First-principles data

CH3CCHC adsorbed on Ir(100) | rev-vdW-DF2 | total net Bader charge summed over the adsorbate atoms: -0.39 e | ΔΦ (after minus before adsorption) at one adsorbate per 1.19 nm²: -0.64 eV | maximum harmonic vibrational wavenumber of the adsorbate: 3022 cm-1
(Li, Hf)-codoped GaN in the rocksalt structure (8.33% and 16.7% of cation sites, respectively), stress-free, one quasi-random Ga36Hf8Li4N48 cell | DFT-r2SCAN (remark: the same calculation in r2SCAN+rVV10 missed its lab check) | energy referenced to the wurtzite polymorph: 516.2 meV per formula unit
reaction Ru(cymene)(tmm)* → Ru(cyclo[C(C(CH3)2)CHCHC(CH3)CHCH])(tmm)* + H* on Ru(0001) precovered with 3.8 NH per nm², 1.59 nm² cell, cymene: p-cymene, tmm: trimethylenemethane | harmonic transition-state theory on optB88-vdW//rev-vdW-DF2 (remark: the same calculation in rev-vdW-DF2 missed its lab check on clean surfaces' barriers; may be too fast, as any rise to the separated fragments isn't counted) | log₁₀ of the forward rate constant k_f (s⁻¹) at 200 °C: 9.3 | log₁₀ of the forward rate constant k_f (s⁻¹) at 300 °C: 10.0 | log₁₀ of the forward rate constant k_f (s⁻¹) at 400 °C: 10.5
amorphous ternary oxide containing gallium and zinc in a mole ratio of 2 to 1, Zn atom (bonded to 5 O; 2.59 Å from the defect) at interstitial H (charge +1; as a hydroxyl; nearest metals Ga at 2.3 Å, Zn at 2.4 Å, Ga at 2.5 Å, Ga at 2.5 Å and Zn at 2.6 Å) | DFT-r2SCAN (remark: not checked against measurements; a learned potential made the glass; without the cell's charged background, about 0.2 eV higher per unit of positive charge; with the core hole its sign may differ) | Zn 1s binding energy shift in the initial-state approximation, relative to the Zn mean in the pristine film: -0.14 eV | Zn 1s binding energy shift without final-state effects, relative to the same atom in the absence of the defect: 0.53 eV